| compound | symmetry | case | functional | remark | result | measured |
|---|---|---|---|---|---|---|
| La2RhGa | P4/mmm | - | rSCAN | - | near-Fermi-level density of states (DOS, window half-width ≈ 0.2 eV) 0.767 states/eV per atom; mean magnitude of the group velocity on the Fermi surface 4.174 10⁵ m/s | - |
| ZrSn₂Se₄Te₂ | P3m1 | -0.75% biaxial strain in the (0001) plane | r²SCAN+rVV10 | - | near-Fermi-level density of states (DOS, window half-width ≈ 0.2 eV) 0.155 states/eV per atom | - |
| CaPtN | P4₂/mmc | +3% biaxial strain in the (110) plane | r2SCAN meta-GGA | - | near-Fermi-level density of states (DOS, window half-width ≈ 0.2 eV) 0.282 states/eV per atom; strain energy 10.09 meV per atom; mean biaxial stress (tension positive) 3.097 GPa | - |
| Ta₂P₃ | P6̄m2 | - | mBEEF | - | near-Fermi-level density of states (DOS, window half-width ≈ 0.2 eV) 0.633 states/eV per atom | - |
| VWO5 | Amm2 | - | GGA-PBEsol | - | near-Fermi-level density of states (DOS, window half-width ≈ 0.2 eV) 0.390 states/eV per atom; spin polarization near E_F 69.17 %; maximum local spin moment 0.584 μB | - |
| MgNbCu4 | F-43m | - | WC | - | near-Fermi-level density of states (DOS, window half-width ≈ 0.2 eV) 0.821 states/eV per atom | - |
| L12 Fe3Ga | Pm-3m | +1% biaxial strain in the (001) plane | r2SCAN meta-GGA | - | near-Fermi-level density of states (DOS, window half-width ≈ 0.2 eV) 0.394 states/eV per atom; mean magnitude of the group velocity on the Fermi surface 3.651 10⁵ m/s; spin polarization near E_F -39.51 %; maximum local spin moment 2.600 μB; strain energy 0.555 meV per atom; mean biaxial stress (tension positive) 0.607 GPa | unstrained Fe3Ga (Fm-3m): ordered moment = 1.5 μB (for Fe, 298 K, site A) |
| MgInAl | Imma | - | r²SCAN+SOC | doubtful | near-Fermi-level density of states (DOS, window half-width ≈ 0.2 eV) 0.374 states/eV per atom | - |